zircon (ZrSiO4), (Al_Si + H_i) complex, charge -1, spin 1/2, about C1 symmetry, nucleus: Zr with 8 O at 2.17 to 2.34 Å and 1 H at 2.49 Å, with the most spin; HSE06 hybrid DFT (remark: this charge is never the stable one); ∫(ρ↑ − ρ↓) dV over the atom's Voronoi cell: 0.719 electrons; PAW-sphere s spin population of the atom: 0.065 electrons; p-projected spin magnetization within the atom's PAW sphere: -0.003 electrons; d-orbital spin population in the atom's PAW sphere: 0.574 electrons; atomic f spin population ρf (PAW sphere): 0.001 electrons
zinc-blende GaP [F-43m], S on P's site next to a vacancy of Ga, charge 0, spin 1, about C3v symmetry, nucleus: Ga with 4 P at 2.36 to 2.38 Å, 2.36 Å from the atom with the most spin, mean of 6 alike; HSE06 hybrid DFT; ∫(ρ↑ − ρ↓) dV over the atom's Voronoi cell: 0.018 electrons; PAW-sphere s spin population of the atom: -0.001 electrons; p-projected spin magnetization within the atom's PAW sphere: 0.009 electrons; d-orbital spin population in the atom's PAW sphere: 0.009 electrons
rutile SnO2, (Sb_Sn + Va_Sn) complex, charge -2, spin 1/2, about C1 symmetry, nucleus: Sn with 6 O at 1.93 to 2.12 Å, 2.09 Å from the atom with the most spin; HSE06 hybrid DFT (remark: not fully relaxed); ∫(ρ↑ − ρ↓) dV over the atom's Voronoi cell: -0.005 electrons; PAW-sphere s spin population of the atom: -0.004 electrons; p-projected spin magnetization within the atom's PAW sphere: -0.007 electrons; d-orbital spin population in the atom's PAW sphere: -0.001 electrons; atomic f spin population ρf (PAW sphere): 0.002 electrons
monoclinic ZrO2 [P21/c], Os on Zr's site, charge +3, spin 1/2, about C1 symmetry, nucleus: Os with 7 O at 1.82 to 2.20 Å, part of the defect and with the most spin; HSE06 hybrid DFT; ∫(ρ↑ − ρ↓) dV over the atom's Voronoi cell: 0.662 electrons; PAW-sphere s spin population of the atom: 0.037 electrons; p-projected spin magnetization within the atom's PAW sphere: 0.007 electrons; d-orbital spin population in the atom's PAW sphere: 0.666 electrons; atomic f spin population ρf (PAW sphere): -0.010 electrons
AlN, (Y_Al + Va_Al) complex, charge -2, spin 1/2, about Cs symmetry, nucleus: Y with 4 N at 2.17 to 2.26 Å, part of the defect, 4.51 Å from the atom with the most spin; DD-PBE0 on HSE06 geometries; ∫(ρ↑ − ρ↓) dV over the atom's Voronoi cell: 0.002 electrons
Si, Bi_Si defect, charge 0, spin 1/2, about Td symmetry, nucleus: Si with 4 Si at 2.35 to 2.36 Å, 5.78 Å from the atom with the most spin, mean of 12 alike; PBEsol on HSE06 geometries (remark: the cell is far too small for this state); ∫(ρ↑ − ρ↓) dV over the atom's Voronoi cell: 0.004 electrons
diamond-cubic Ge [Fd-3m], B on Ge's site next to S on Ge's site, at the measured lattice, charge 0, spin 1/2, about Cs symmetry, nucleus: Ge with 4 Ge at 2.44 to 2.45 Å, 6.1 Å from the atom with the most spin; PBEsol on HSE06 geometries; ∫(ρ↑ − ρ↓) dV over the atom's Voronoi cell: 0.021 electrons
alpha-Al2O3, (Mg_Al + Zr_Al) complex, charge -1, spin 1/2, about C1 symmetry, nucleus: Zr with 6 O at 1.97 to 2.21 Å, part of the defect and with the most spin; r2SCAN on HSE06 geometries; ∫(ρ↑ − ρ↓) dV over the atom's Voronoi cell: 0.697 electrons
monoclinic HfO2 [P2_1/c, no. 14], (Sn_Hf + Sn_Hf) complex, charge +1, spin 1/2, about C1 symmetry, nucleus: Sn with 6 O at 2.03 to 2.20 Å, part of the defect, 3.88 Å from the atom with the most spin; DD-PBE0 on HSE06 geometries; ∫(ρ↑ − ρ↓) dV over the atom's Voronoi cell: -0.001 electrons
ZrHfO4 [Pc, no. 7], (F_O + Y_Zr) complex, polar orthorhombic phase, Hf and Zr in alternate (001) planes, charge +1, spin 1/2, on the O site with 1 Hf and 2 Zr at a mean 2.11 Å, about C1 symmetry, nucleus: F with 1 Hf at 2.17 Å, 1 Y at 2.20 Å, 1 Zr at 2.27 Å and 1 O at 2.41 Å, part of the defect, 3.18 Å from the atom with the most spin; r2SCAN on HSE06 geometries (remark: a lower, rearranged state exists); ∫(ρ↑ − ρ↓) dV over the atom's Voronoi cell: -0.001 electrons
3C-SiC, Be_Si defect, 3C polytype, charge -1, spin 1/2, about C3v symmetry, nucleus: C with 3 Si at 1.86 Å, with the most spin; r2SCAN on HSE06 geometries; ∫(ρ↑ − ρ↓) dV over the atom's Voronoi cell: 0.561 electrons
alpha-quartz SiO2 [P3_221, no. 154], Ir_i defect, charge +2, spin 1/2, about C1 symmetry, nucleus: Ir with 5 O at 2.01 to 2.47 Å, part of the defect and with the most spin; PBEsol on HSE06 geometries; ∫(ρ↑ − ρ↓) dV over the atom's Voronoi cell: 0.796 electrons
hexagonal La2O3, (N_O + Si_La) complex, charge -1, spin 1/2, on the O site with 4 La at a mean 2.39 Å, about C1 symmetry, nucleus: La with 7 O at 2.40 to 2.91 Å, 3.81 Å from the atom with the most spin; r2SCAN on HSE06 geometries (remark: this charge is never the stable one; the cell is far too small for this state); ∫(ρ↑ − ρ↓) dV over the atom's Voronoi cell: 0.124 electrons
beta-Si3N4, (C_Si + Hf_Si) complex, charge +1, spin 1/2, about C1 symmetry, nucleus: N with 2 Si at 1.70 to 1.71 Å and 1 Hf at 1.99 Å, 2.67 Å from the atom with the most spin; r2SCAN on HSE06 geometries; ∫(ρ↑ − ρ↓) dV over the atom's Voronoi cell: 0.126 electrons
zinc-blende SiGe, Cd_Si defect, an ordered alloy, charge 0, spin 1, about C3v symmetry, nucleus: Ge with 4 Si at 2.40 to 2.41 Å, 3.81 Å from the atom with the most spin, mean of 6 alike; r2SCAN on HSE06 geometries (remark: the ground state is unsure; probably depends on the cell's size); ∫(ρ↑ − ρ↓) dV over the atom's Voronoi cell: 0.031 electrons
bixbyite In2O3, Ir_In defect, charge +1, spin 1/2, on the In site with 6 O at a mean 2.18 Å, about Ci symmetry, nucleus: In with 6 O at 2.11 to 2.29 Å, 3.35 Å from the atom with the most spin, mean of 2 alike; PBEsol on HSE06 geometries; ∫(ρ↑ − ρ↓) dV over the atom's Voronoi cell: 0.015 electrons
GaAs, (O_As + Se_As) complex, charge +1, spin 1/2, about Cs symmetry, nucleus: As with 4 Ga at 2.45 to 2.46 Å, 6.22 Å from the atom with the most spin, mean of 2 alike; PBEsol on HSE06 geometries (remark: this charge is never the stable one); ∫(ρ↑ − ρ↓) dV over the atom's Voronoi cell: 0.019 electrons
zircon-type HfSiO4, (La_Hf + Va_O) complex, charge -2, spin 1/2, about Cs symmetry, nucleus: Hf with 7 O at 2.10 to 2.28 Å, with the most spin; DD-PBE0 on HSE06 geometries; ∫(ρ↑ − ρ↓) dV over the atom's Voronoi cell: 0.402 electrons
cubic Y2O3, (Zr_Y + H_i) complex, charge -1, spin 1/2, on the Y site with 6 O at a mean 2.28 Å, about C1 symmetry, nucleus: Y with 6 O at 2.25 to 2.35 Å, 3.78 Å from the atom with the most spin; r2SCAN on HSE06 geometries; ∫(ρ↑ − ρ↓) dV over the atom's Voronoi cell: 0.065 electrons
cubic diamond (C), W_C defect, charge 0, spin 1, about Td symmetry, nucleus: W with 12 C at 1.86 to 2.59 Å, part of the defect and with the most spin; PBEsol on HSE06 geometries; ∫(ρ↑ − ρ↓) dV over the atom's Voronoi cell: 1.243 electrons
antiferrodistortive TiSrO3, Os_Ti defect, charge +2, spin 1, about C1 symmetry, nucleus: Ti with 6 O at 1.88 to 2.01 Å, 3.94 Å from the atom with the most spin; DD-PBE0 on HSE06 geometries (remark: some of the distortion may be the host's own); ∫(ρ↑ − ρ↓) dV over the atom's Voronoi cell: 0.009 electrons
rutile TiO2 [P4_2/mnm, no. 136], substitutional vanadium on the Ti site, charge 0, spin 1/2, about C2v symmetry, nucleus: Ti with 6 O at 1.94 to 1.98 Å, 3.58 Å from the atom with the most spin, mean of 4 alike; HSE06 hybrid DFT (remark: its structure isn't quite that of the measured centre); ∫(ρ↑ − ρ↓) dV over the atom's Voronoi cell: 0.006 electrons; PAW-sphere s spin population of the atom: 0.001 electrons; p-projected spin magnetization within the atom's PAW sphere: 0.001 electrons; d-orbital spin population in the atom's PAW sphere: 0.006 electrons
GaN, (Si_Ga + N_i) complex, charge +1, spin 1/2, about Cs symmetry, nucleus: Si with 4 N at 1.69 to 1.78 Å, part of the defect, 2.61 Å from the atom with the most spin; PBEsol on HSE06 geometries; ∫(ρ↑ − ρ↓) dV over the atom's Voronoi cell: 0.031 electrons